Simulation summary

Crystal  Space group  Case  Theory  Energy quantum of the softest of the three localised helium vibrations with the host held fixed [meV]  He vibrational energy ħω (middle of three modes, frozen host lattice) [meV]  Vibrational quantum hν of He in a rigid host (stiffest of three modes) [meV]
Ru2Al3  I4/mmm  He trapped at a vacancy of Al, the lowest of the inequivalent Al sites, He next to 9 Al and 5 Ru  DFT-r2SCAN  53  53  63